bare (0001) face of beta-Si3N4, surface Si atom (bonded to 3 N, and to C of the adsorbate; 0.3 Å below the adsorbate-free surface's top heavy atom; one of 2 alike) beside intact adsorbed aniline, adsorbate coverage of 0.67 per nm²; r2SCAN+rVV10 (remark: the surface is metastable, as it has a lower form); minimum Si–N bond length: 1.70 Å; maximum bond distance r_max(Si–N): 1.77 Å; r(Si_surf–C_ads): 1.84 Å
amorphous InGaZnO4 with 6.9 OH per nm², Si atom (bonded to 2 N and 2 C) of intact adsorbed SiMe2(NMe2)2, coverage 0.86 per nm²; r2SCAN+rVV10 (remark: one small patch, and a learned potential made the glass; the surface is metastable, as it has a lower form; a bond of the surface opens); minimum Si–N bond length: 1.75 Å; maximum bond distance r_max(Si–N): 1.82 Å; minimum Si–C bond length: 1.85 Å; maximum bond distance r_max(Si–C): 1.86 Å; vertical position with respect to the top non-H surface atom prior to adsorption: 2.3 Å